Computed values

r2SCAN with semicore states predicts that an In atom (bonded to 4 O at 2.05 to 2.08 Å) in amorphous In-Zn-O with In:Zn = 2:1 (defect-free, melt-quenched sample 7) (remark: such values missed their lab check, which had only other elements; a learned potential made the glass) has an indium-115 quadrupolar coupling C_Q of 179 MHz.
r2SCAN predicts that an In atom (bonded to 5 O and 1 H; to 6 O without the defect; 1.86 Å from the defect) at an O vacancy holding one H (charge -1; as H on metal; the missing O was bonded to 1 In and 2 Ga; nearest metals Ga at 1.3 Å, Ga at 1.8 Å, In at 2.4 Å, Ga at 3.1 Å and Ga at 3.6 Å) in amorphous In-Ga-O with In:Ga = 1:5 (remark: such values missed their lab check, which had only other elements; a learned potential made the glass; the structure isn't a minimum in HSE06; it may ionize in a larger cell; metals trap two of the electrons, and in HSE06 such forms are almost never as stable as charge +1; the sign means little, as η is near 1) has an indium-115 quadrupolar coupling C_Q of -210 MHz and a quadrupolar asymmetry parameter η$_Q$ of 0.93.